RuCoNi3Al5 (Amm2) (+1.5% uniaxial strain along [010]) was studied in DFT-PBE, where its calculated band gap equals 0.0 eV. trigonal Co2AuCu3Sn6 (P312, trigonal) was studied in DFT-PBEsol, where its energy of formation equals -0.1 eV per atom. orthorhombic LaNiZn2 (Cmmm, orthorhombic) was studied in MACE-MPA-0 (machine-learned potential), where its volume equals 20 Å³ per atom. tetragonal Ti2VC2N (I4mm, tetragonal) was studied in WC, where its density of states within about 0.2 eV of the Fermi level equals 0.420 states/eV per atom.